## AlIn₃As₄ (P4̄3m), Cu substitutional on In, ordered alloy, under the most favorable growth conditions for the defect, Δμ_Cu = 0 eV and Δμ_In = -0.72 eV relative to the elemental phases
r2SCAN+rVV10 with HSE06 band edges results
remark: the defect may not keep this charge in a larger cell; not checked against measurements
E_f(q = +2, E_F = E_VBM): 2.58 eV
E_f(q = +1, E_F = E_VBM): 2.05 eV

## ceria (CeO₂), Zn substitutional on Ce, each chemical potential set to the energy per atom of the pure element
DFT-HSE06 results
remark: a hybrid suits this metal reservoir poorly; not checked against measurements
E_f(q = 0, E_F = E_VBM): 10.74 eV
E_f(q = -2, E_F = E_VBM): 14.32 eV

## ZrHfO₄ (P2₁), C substitutional on Hf, ordered alloy, under the most favorable growth conditions for the defect, Δμ_C = -1.89 eV and Δμ_Hf = -9.21 eV relative to the elemental phases
r2SCAN with HSE06 band edges results
remark: not checked against measurements
E_f(q = -3, E_F = E_VBM): 14.89 eV
formation energy (E_F = E_g/2): 2.03 eV

## zinc-blende InAs (F-43m), interstitial Ta, in the growth that favours it most, with chemical potentials relative to the elements of -0.6 eV for Ta
r2SCAN+rVV10 with HSE06 band edges results
remark: a lower state may be missing; not checked against measurements
E_f(q = +3, E_F = E_VBM): 2.91 eV

## molybdenite (MoS₂) (P6₃/mmc), Pb substitutional on Mo, best-case growth conditions for incorporation, μ_Pb = -1.34 eV and μ_Mo = -2.97 eV with the elemental standard states as zero
r2SCAN+rVV10 with HSE06 band edges results
remark: not converged with the cell's size; not checked against measurements
E_f(q = +2, E_F = E_VBM): 5.32 eV

## MgO, Ag interstitial, at the chemical-potential limit giving the lowest formation energy, Δμ(Ag) = 0 eV (elemental reference)
r2SCAN with HSE06 band edges results
remark: a lower state may be missing; not checked against measurements
E_f(q = +1, E_F = E_VBM): 6.65 eV
E_f(q = 0, E_F = E_VBM): 12.29 eV
E_f(q = -1, E_F = E_VBM): 18.60 eV
formation energy (E_F = E_g/2): 9.91 eV

## ZrO₂ (P4₂/nmc), Si substitutional on O, best-case growth conditions for incorporation, μ_Si = -0.1 eV and μ_O = -4.64 eV with the elemental standard states as zero
r2SCAN with HSE06 band edges results
remark: not checked against measurements
E_f(q = +5, E_F = E_VBM): -15.55 eV
E_f(q = +4, E_F = E_VBM): -12.02 eV
E_f(q = +2, E_F = E_VBM): -2.00 eV
E_f(q = +1, E_F = E_VBM): 2.26 eV
E_f(q = 0, E_F = E_VBM): 6.53 eV
E_f(q = -1, E_F = E_VBM): 11.39 eV

## cubic TiSrO₃ (Pm3̄m), Si interstitial, at the chemical-potential limit giving the lowest formation energy, Δμ(Si) = -0.34 eV (elemental reference)
r2SCAN with HSE06 band edges + a hydrogenic model with r2SCAN's band mass results
remark: a lower state may be missing; not checked against measurements
E_f(q = +3, E_F = E_VBM): -4.80 eV
E_f(q = +2, E_F = E_VBM): -1.48 eV
E_f(q = +1, E_F = E_VBM): 1.85 eV
E_f(q = 0, E_F = E_VBM): 5.18 eV

## 3C-SiC, Pb substitutional on Si, best-case growth conditions for incorporation, μ_Pb = 0 eV and μ_Si = -0.59 eV with the elemental standard states as zero
r2SCAN with HSE06 band edges results
remark: not converged with the cell's size; not checked against measurements
E_f(q = 0, E_F = E_VBM): 4.35 eV
formation energy (E_F = E_g/2): 4.35 eV

## β-MoSi₂, P interstitial, at the chemical-potential limit giving the lowest formation energy, Δμ(P) = -0.27 eV (elemental reference)
r2SCAN with HSE06 band edges results
remark: an unsure finite-size correction; a lower state may be missing; the defect may not keep this charge in a larger cell; not checked against measurements
E_f(q = -3, E_F = E_VBM): 9.34 eV

## hexagonal La₂O₃, Ti substitutional on La, each chemical potential set to the energy per atom of the pure element
DFT-HSE06 results
remark: a hybrid suits this metal reservoir poorly; not checked against measurements
E_f(q = -4, E_F = E_VBM): 21.90 eV

## α-AlF3 (R-3c), C on Al's site, in the growth that favours it most, with chemical potentials relative to the elements of 0 eV for C and -7.98 eV for Al
r2SCAN with HSE06 band edges results
remark: not checked against measurements
E_f(q = +1, E_F = E_VBM): 0.57 eV
E_f(q = 0, E_F = E_VBM): 6.32 eV
E_f(q = -1, E_F = E_VBM): 12.58 eV
formation energy (E_F = E_g/2): 5.83 eV